First-principles data

r2SCAN+rVV10 predicts that Cu$_{2}$MgGeSe$_{4}$ (Pmn2$_{1}$) has a total magnetic moment per atom of 0.00 μB per atom.

DFT (r2SCAN) predicts that AgBTe$_{2}$ (I$\bar{4}$2d) has a total magnetic moment per atom of 0.00 μB per atom.

DFT-PBEsol gives YGe (Pnma) a total magnetic moment per atom of 0.00 μB per atom.

DFT (r2SCAN) gives MgBeAl$_{2}$Si$_{2}$N$_{6}$ (P2$_{1}$) a total magnetic moment per atom of 0.00 μB per atom.

r2SCAN+rVV10 gives RaCu2TiS4 (P2221) a total magnetic moment per atom of 0.00 μB per atom.

DFT (r2SCAN) predicts that Y$_{2}$Co$_{3}$NiGe$_{4}$ (P$\bar{4}$m2) has a total magnetic moment per atom of 0.00 μB per atom.

vdW-DF3-opt2 gives SrMoS$_{4}$ (C2/m) a total magnetic moment per atom of 0.00 μB per atom.

hybrid DFT (HSE06) gives ordered MgSiAs$_{0.5}$P$_{1.5}$ (C2) a total magnetic moment per atom of 0.00 μB per atom.

DFT (r2SCAN) gives NiFe$_{2}$AsTe$_{2}$ (Cmcm) a total magnetic moment per atom of 0.00 μB per atom.

hybrid DFT (HSE06) predicts that CuSc$_{4}$Ta$_{7}$O$_{24}$ (P2) has a total magnetic moment per atom of 0.00 μB per atom.

r2SCAN+rVV10 predicts that Ac$_{2}$GaN$_{3}$ (P2$_{1}$/c) has a total magnetic moment per atom of 0.00 μB per atom.

r2SCAN+rVV10 gives Hf$_{3}$Te$_{2}$ (I4/mmm) a total magnetic moment per atom of 0.00 μB per atom.

DFT (r2SCAN) gives Ba$_{2}$ZnO$_{2}$F$_{2}$ (Cmce) a total magnetic moment per atom of 0.00 μB per atom.

hybrid DFT (HSE06) predicts that SrCu$_{2}$TiO$_{4}$ (P$\bar{1}$) has a total magnetic moment per atom of 0.00 μB per atom.

HSEsol predicts that ZrRuIrGa (Pmmm) has a total magnetic moment per atom of 0.00 μB per atom.

DFT (r2SCAN) gives ZrZnAl$_{6}$ (P4/mmm) a total magnetic moment per atom of 0.00 μB per atom.

DFT (r2SCAN) gives Li$_{2}$PtSi (F$\bar{4}$3m) a total magnetic moment per atom of 0.00 μB per atom.

DFT (r2SCAN) gives ScGa$_{3}$Al$_{2}$ (P$\bar{3}$m1) a total magnetic moment per atom of 0.00 μB per atom.

DFT (r2SCAN) predicts that NiPd$_{3}$AuHgAl$_{3}$ (Amm2) has a total magnetic moment per atom of 0.00 μB per atom.

DFT (r2SCAN) gives ScInO$_{3}$ (Ibca) a total magnetic moment per atom of 0.00 μB per atom.

DFT (r2SCAN) predicts that Ti5PtB8 (P-6m2) has a total magnetic moment per atom of 0.00 μB per atom.

DFT (r2SCAN) gives SrTa$_{6}$O$_{16}$ (Amm2) a total magnetic moment per atom of 0.00 μB per atom.

r2SCAN+U gives Ba$_{4}$La$_{2}$Fe$_{3}$GaO$_{12}$F$_{2}$ (P4mm) a total magnetic moment per atom of 0.00 μB per atom.

r2SCAN+rVV10 predicts that Sb2SeBr4 (P1) has a total magnetic moment per atom of 0.00 μB per atom.